Computed values

| crystal | functional | remark | result |
|---|---|---|---|
| a single Ta adatom at a B step (with a triangular microfacet) of Os(0001) | transition-state theory on PBEsol with r²SCAN+rVV10's prefactor | the same calculation in r2SCAN+rVV10 missed its lab check on barriers | rate per path of hopping on the terrace (25 °C) 55 s⁻¹; rate per path of hopping on the terrace (100 °C) 7500 s⁻¹; rate per path of hopping on the terrace (250 °C) 2e+06 s⁻¹; rate per path of hopping on the terrace (400 °C) 4.5e+07 s⁻¹ |
| a single Sn adatom at a B step (with a triangular microfacet) of Ir(111) | transition-state theory on RPBE with r²SCAN+rVV10's prefactor | the same calculation in r2SCAN+rVV10 missed its lab check on barriers; only a scale, as the barrier is under 3 kT | rate per path of hopping on the terrace (250 °C) 1e+11 s⁻¹; rate per path of hopping on the terrace (400 °C) 1.8e+11 s⁻¹ |
| single ruthenium adatom at an A-type step, with its square microfacet, on Pd(111) | transition-state theory on PBEsol | the same calculation in r2SCAN+rVV10 missed its lab check on barriers; the adatom is metastable, as it's lower once it enters or rearranges the surface; only a scale, as the barrier is under 3 kT | rate per path of hopping on the terrace (25 °C) 3e+11 s⁻¹; rate per path of hopping on the terrace (100 °C) 4.6e+11 s⁻¹; rate per path of hopping on the terrace (250 °C) 7.4e+11 s⁻¹; rate per path of hopping on the terrace (400 °C) 9.7e+11 s⁻¹ |
| isolated Bi(ads) at step B (triangular microfacet) of Cu(111) | transition-state theory on PBEsol with r²SCAN+rVV10's prefactor | the same calculation in r2SCAN+rVV10 missed its lab check on barriers; only a scale, as the barrier is under 3 kT | rate per path of hopping on the terrace (25 °C) 2.8e+11 s⁻¹; rate per path of hopping on the terrace (100 °C) 3.6e+11 s⁻¹; rate per path of hopping on the terrace (250 °C) 4.8e+11 s⁻¹; rate per path of hopping on the terrace (400 °C) 5.7e+11 s⁻¹ |
| isolated Zn(ads) at step B (triangular microfacet) of Hf(0001) | transition-state theory on RPBE with PBEsol's prefactor | the same calculation in r2SCAN+rVV10 missed its lab check on barriers | rate per path of hopping on the terrace (25 °C) 1.4e+09 s⁻¹; rate per path of hopping on the terrace (100 °C) 6.1e+09 s⁻¹; rate per path of hopping on the terrace (250 °C) 3.4e+10 s⁻¹; rate per path of hopping on the terrace (400 °C) 8.7e+10 s⁻¹ |
| isolated Rh(ads) at step B (triangular microfacet) of Au(111) | transition-state theory on r²SCAN+rVV10 | this method missed its lab check on barriers; the adatom is metastable, as it's lower once it enters or rearranges the surface; functionals disagree on its spin; only a scale, as the barrier is under 3 kT | rate per path of hopping on the terrace (250 °C) 1.6e+11 s⁻¹; rate per path of hopping on the terrace (400 °C) 2.7e+11 s⁻¹ |
| homoepitaxial Ru adatom at the A step of Ru(0001) (square microfacet, Co in every third edge site) | transition-state theory on RPBE with PBEsol's prefactor | the same calculation in r2SCAN+rVV10 missed its lab check on barriers; functionals disagree on its spin; the added element's arrangement is assumed | rate per path of hopping on the terrace (25 °C) 21 s⁻¹; rate per path of hopping on the terrace (100 °C) 3800 s⁻¹; rate per path of hopping on the terrace (250 °C) 1.4e+06 s⁻¹; rate per path of hopping on the terrace (400 °C) 3.8e+07 s⁻¹ |
| a single Al adatom at a B step (with a triangular microfacet) of Mg(0001) | transition-state theory on r²SCAN+rVV10 | this method missed its lab check on barriers; the adatom is metastable, as it's lower once it enters or rearranges the surface; only a scale, as the barrier is under 3 kT | rate per path of hopping on the terrace (25 °C) 1.2e+12 s⁻¹; rate per path of hopping on the terrace (100 °C) 1.3e+12 s⁻¹; rate per path of hopping on the terrace (250 °C) 1.5e+12 s⁻¹; rate per path of hopping on the terrace (400 °C) 1.6e+12 s⁻¹ |